DFT results

We ran DFT-HSE06 on Zr6PtAg [Pm-3] and found that its mean density of states in a window of roughly ±0.2 eV centred on E_F is 0.598 states/eV per atom. When MgHg5Se4Te2 [P3m1] is calculated with optPBE-vdW, the volume is 33 Å³ per atom. We ran WC on L12 TiNi3 (remark: without LO-TO splitting) and found that its maximum zone-center phonon frequency (no LO-TO splitting) is 250 cm-1. When Bi2N [R-3m] is calculated with HSE06+D3(BJ), the mean density of states in a window of roughly ±0.2 eV centred on E_F is 0.417 states/eV per atom. We ran DFT-PBEsol on CaGa2Si2 [P6_3/mmc] (remark: doubtful) and found that its mean density of states in a window of roughly ±0.2 eV centred on E_F is 0.400 states/eV per atom. When Cs4Cu4Te3Se [Cm] (uniaxially strained by -4.5% along [100], zero transverse strain) is calculated with PBEsol+D3, the calculated energy band gap is 1.5 eV. When A15 Ti3Hg [Pm-3n] is calculated with DFT-r2SCAN, the formation energy from the elements is -0.1 eV atom⁻¹. When Fe3CoNi [Cmcm] is calculated with SOGGA, the formation energy from the elements is 0.0 eV atom⁻¹. When Cd2Zn3Se3Te2 [R3m] (biaxial ε_∥ = +0.5%, (11-20) plane) is calculated with DFT-PBEsol (remark: without LO-TO splitting), the maximum zone-center phonon frequency (no LO-TO splitting) is 225 cm-1. We ran DFT-HSE06 on In2GaP2As [C2] and found that its volume is 25 Å³ per atom. When sulfur [C222_1] is calculated with HSE06+D3, the unit-cell parameter a is 5.418 Å, the b-axis length is 8.520 Å, the c-axis lattice parameter is 4.854 Å, the D_calc is 1.901 g cm⁻³, the mean nearest-neighbor separation is 2.004 Å and the shortest S–neighbor distance in the first coordination shell is 2.004 Å. Measurements on S (rhombic α, Fddd) find a density of 2.07 g/cm³ (293 K). We ran DFT (LDA) on Mo3S2SeTe3 [Cm] and found that its effective mass of electrons is 0.59 m_e.